Computed values

NbWMo [Fmm2, No. 42]; PET-OMat-S (machine-learned potential); volume per atom: 17 Å3/atom
Fe3Co [Pmma, No. 51], (100) surface, thickness t = 4.0 Å; MEAM (force field); specific surface energy: 2.3 J/m^2
NiO [R-3m, No. 166], Au_Ni, -3% biaxial strain in the (0001) plane, 1/14 doping; PBE; M_tot per cell: 1.001 μB; largest atomic spin magnetic moment: 1.340 μB
Al5InGa2P6As2 [P1, No. 1]; PBE+D3 (remark: doubtful: it includes the strain energy of another functional's geometry); formation energy per atom: -0.5 eV/atom